Computed values

HSE run on regular Hf atom (as a self-trapping site) near the interface of HfO2/SiO2 on Si(110), 1.8 Å into the amorphous HfO2 from interface 3, the second interface of SiO2 with HfO2, at a site bonded to 5 O, Fermi level at the VBM of Si (remark: one site in one model; not checked against measurements) finished: formation energy of the 0 charge state from the as-built neutral site = 0.00 eV
HSE run on interstitial In atom in the vicinity of the a-Al2O3/a-InGa3Zn2O8 interface, 2.8 Å into the amorphous InGa3Zn2O8 from interface 1, bonded to 6 O at charge +3, bonded to 1 Ga + 3 O at charge +1 (remark: one site in one model) finished: M_tot (spin) for charge state +2 = 1 Bohr magnetons, minimum bond length at the In atom (In–O bond), charge state +2 = 2.170 angstrom, IAO charge of the In atom, charge state +2 = 0.93 e, largest atomic Hirshfeld spin population, on In, charge state +2 = 0.32 Bohr magnetons
RPBE on r2SCAN geometries run on RhAl (space group Pm-3m), dissolved Cu, rich limits set by the pure elements or spontaneous vacancies, ignoring other compounds (remark: the same calculation in r2SCAN missed its lab check; this route is in doubt) finished: activation energy for Rh-vacancy-mediated diffusion at equilibrium under Rh-rich conditions, referenced to the most stable site = 6.98 eV, equilibrium E_a for Rh-vacancy-assisted diffusion from the ground-state site, Al-rich = 3.06 eV
RPBE//rev-vdW-DF2 run on the reaction Al(CH3CH(CH2)CH3)3(g) + 1/2 [CoCl2]2(g) → Co(s) + Al(CH3CH(CH2)CH3)Cl2(g) + 2 CH3C(CH2)CH3(g) + H2(g) (remark: this method missed its lab check, putting depositions too far uphill) finished: electronic energy change of the reaction, ΔE = -1.65 eV, Gibbs free energy change at 200 °C for gaseous reactants and products each at 1 bar = -3.61 eV, Gibbs free energy change at 300 °C for gaseous reactants and products each at 1 bar = -3.96 eV, Gibbs free energy change at 400 °C for gaseous reactants and products each at 1 bar = -4.31 eV
optB88-vdW//rev-vdW-DF2 run on the reaction RhCl(CO)* → RhCl* + CO* on Rh(211) precovered with 15.0 O per nm², 1.07 nm² cell (remark: the same calculation in rev-vdW-DF2 missed its lab check on clean surfaces' barriers; the search may have missed a lower arrangement of the layer; it binds differently on the clean surface) finished: transition-state destabilisation relative to the clean surface, both energies referenced to the gas (positive = less stable) = 3.47 eV
r2SCAN-D4/SMD//B3LYP-D4 run on the aqueous cleavage of the Si-O bond of Si(OH)F2-OSiH3 (a cluster model of SiO2) by acid hydrolysis with H3O⁺, 4 further explicit waters, etchant at 1 mol/L, associative path (remark: this method missed its lab check; the change with temperature is unreliable; probably too high, as the hydronium must stay beside the bond) finished: base-10 logarithm of the per-bond Eyring rate in s⁻¹ at 80 °C and an etchant concentration of 1 mol L⁻¹ = 2.7, base-10 logarithm of the per-bond Eyring rate in s⁻¹ at 160 °C and an etchant concentration of 1 mol L⁻¹ = 2.7
binary-encounter-Bethe (BEB) theory on G0W0 levels//ωB97X-D3(BJ) run on gaseous YCl2(NEtMe), name: dichloro(ethylmethylamido)yttrium (remark: not checked against measurements) finished: rate coefficient for ionization by electron impact (Maxwell–Boltzmann distribution, k_BT_e = 2 eV) = 6.5e-16 m³/s, rate coefficient for ionization by electron impact (Maxwell–Boltzmann distribution, k_BT_e = 3 eV) = 5.2e-15 m³/s, rate coefficient for ionization by electron impact (Maxwell–Boltzmann distribution, k_BT_e = 5 eV) = 3.3e-14 m³/s, rate coefficient for ionization by electron impact (Maxwell–Boltzmann distribution, k_BT_e = 10 eV) = 1.7e-13 m³/s
GGA-PBEsol run on AlN(10-10), with one NH2 on each top Al and one H on each top N, band of the wag of NH2 bonded to Al (mixed with the torsion of NH2 bonded to Al; 5 modes per cell) at the reacting site before the step N-H* + MoO2Cl2 → N-MoO2Cl* + HCl, 0.9 nm² cell (remark: not checked against measurements; less sure, as it couples to atoms that were held; rough, from few k-points) finished: IR intensity per cell summed over both in-plane directions = 690 km/mol
r2SCAN on r2SCAN+rVV10 geometries run on InGaZnO4 (amorphous), reaction Zn-O + CH3OH → Zn-OCH3 + H-O of one molecule with one Zn-O bond, lowest found in a search over such bonds (remark: barely checked against measurements; a learned potential made the glass; probably about 0.2 eV too low, to judge by coupled cluster on molecules; the search is unsure in glasses with a metal; the molecule may have easier ways to react; a higher saddle may lie on the way) finished: transition-state energy relative to the gas-phase molecule and pristine glass = 1.33 eV
HSE run on defect complex of Sn_In and F near the interface of amorphous HfO2 on amorphous In2O3, 6.6 Å into the amorphous In2O3 from interface 1 (remark: one site in one model; the passivant doesn't stay bonded at the defect; includes a wider rearrangement of the stack; not checked against measurements) finished: binding energy (positive if bound) relative to interstitial F 5.8 Å into the amorphous In2O3, Fermi level at the VBM of amorphous In2O3 = 2.97 eV, binding energy (positive if bound) relative to interstitial F 5.8 Å into the amorphous In2O3, Fermi level at mid-gap of amorphous In2O3 = 0.93 eV
r²SCAN run on amorphous multicomponent oxide with In, Ga and Zn cations in a mole ratio of 1:3:6, Zn atom (bonded to 4 O; 3.68 Å from the defect) (the higher in coupling of 2 such) at an O vacancy with one H 4.2 Å away (charge -1; as H on metal; the missing O was bonded to 1 Ga and 3 Zn; the metals nearest to the vacant site are Zn at 1.4 Å, Zn at 1.4 Å, Zn at 1.6 Å, Zn at 3.4 Å and Zn at 3.4 Å) (remark: such values missed their lab check; a learned potential made the glass; metals trap two of the electrons, and in HSE06 such forms are almost never as stable as charge +1) finished: ⁶⁷Zn NQCC (C_Q) = 33.1 MHz, η (EFG) = 0.40
RPBE on r2SCAN geometries run on an extra Pd atom in amorphous Ni55W45, relaxed from the largest voids, mean over sites (remark: the same calculation in r2SCAN missed its lab check; a learned potential made the glass; other atoms move most in some hops; single hops understate the barrier to diffusion) finished: lowest barrier for a single hop = 2.11 eV